formula & system & theory & remark & migration barrier in the easiest direction minus the bulk's, plus the segregation energy [eV] \\
\hline
grain-boundary diffusion of Ir vacancies along the Σ3 (112)[1$\bar{1}$0] symmetric tilt boundary of CsCl-type IrAl & - & DFT (PBEsol) & not checked against measurements & -0.62 \\
diffusion of the Si vacancy along the coincidence interface of Si-terminated CoSi2(111) with Ru(0001) & CSL-type match of 7:13 surface cells, in-plane rotation 5.2°, Ru strain 2% and 2% & DFT (r2SCAN) & this method missed its lab check; an idealized interface & -0.89 \\